Calculated properties

According to HSE, K on Mo's site in 3R-MoS2 (R3m) has a distance from the K atom to its nearest neighbour, S (charge -1) of 2.70 Å, a displacement of the K atom from the lattice site (charge -1) of 0.11 Å, a distance from the K atom to its nearest neighbour, S (charge -2) of 2.67 Å, a displacement of the K atom from the lattice site (charge -2) of 0.20 Å, a distance from the K atom to its nearest neighbour, S (charge -3) of 2.68 Å and a displacement of the K atom from the lattice site (charge -3) of 0.03 Å.